{"formula": "TeF4", "sg": "P212121", "xc": "r2SCAN+D4", "formation energy per atom [eV per atom]": -2.25, "measured": "formation enthalpy -1032.2 kJ/mol (298 K)"}
{"formula": "Al4SiO8", "sg": "C2/m", "xc": "r2SCAN meta-GGA", "formation energy per atom [eV per atom]": -3.19}